Simulation summary

| Compound | Symmetry | Functional | Mean Sr–neighbor distance (15 nearest neighbors) [Å] | Mean Ca–neighbor distance (15 nearest neighbors) [Å] |
|---|---|---|---|---|
| ordered Sr0.25Ca0.75Ge | No. 8 | r2SCAN | 3.574 | 3.563 |